Task: estimate the DFT-HSE06 result for substitutional indium on the antimony site (InSb) in orthorhombic antimony trisulfide (4c Wyckoff site, 5 S neighbors, mean distance 2.70 Å).
Answer: distance from the In atom to its nearest neighbour, S (charge 0) 2.48 Å, displacement of the In atom from the lattice site (charge 0) 0.39 Å, distance from the In atom to its nearest neighbour, S (charge -2) 2.88 Å and displacement of the In atom from the lattice site (charge -2) 0.47 Å